First-principles data

Q: What does r2SCAN+rVV10 give for K2TbDySe4 in P2/m, monoclinic?
A: The mean Bader charge (K) is 0.80 e, the mean Bader charge (Tb) is 1.89 e, the mean Bader charge (Dy) is 1.90 e and the mean Bader charge (Se) is -1.35 e.

Task: estimate the r2SCAN+rVV10 result for C2H8CaO6P2 in C2/c, monoclinic.
Answer: mean Bader charge (Ca) 1.68 e, mean Bader charge (H) 0.21 e, mean Bader charge (C) -0.75 e, mean Bader charge (P) 3.68 e and mean Bader charge (O) -1.54 e

Task: estimate the r2SCAN result for Pt5InAs in P4/mmm, tetragonal.
Answer: mean Bader charge (Pt) -0.33 e, mean Bader charge (In) 1.18 e and mean Bader charge (As) 0.45 e

Task: estimate the r2SCAN+rVV10 result for KSrCdBr5 in C2/c, monoclinic.
Answer: mean Bader charge (K) 0.87 e, mean Bader charge (Sr) 1.59 e, mean Bader charge (Cd) 1.04 e and mean Bader charge (Br) -0.70 e